Calculated properties

compound & space group & case & theory & remark & hole conductivity effective mass (directional harmonic mean) [m0] \\
\hline
rhombohedral PbLa2I2 & R-3m, #166 & +0.5% biaxial strain parallel to (001) & vdW-DF3-opt1 & doubtful: the gap is so narrow that the bands may be inverted & 0.595 \\